Computed values

| crystal | system | theory | remark | Gibbs free energy of the product complex relative to the separated reactants at 25 °C [kJ mol⁻¹] |
|---|---|---|---|---|
| breaking of the Si-N bond of the SiN_x model cluster SiF₃-N(SiH₃)₂ by the H₃PO₄/H₃O⁺ pair in water | associative mechanism, 3 additional explicit waters, preformed etchant complex at 1 mol/L | ωB97M-V/SMD//B3LYP-D4 | this method missed its lab check | 2.3 |
| the aqueous oxidation of the Ge-Si bond of GeH(OH)2-SiH3 (a cluster model of SiGe) by H2SO5 | 3 further explicit waters, etchant at 1 mol/L, its parts already together, multistep oxidation | r2SCAN-D4/SMD//B3LYP-D4 | this method missed its lab check | -443.0 |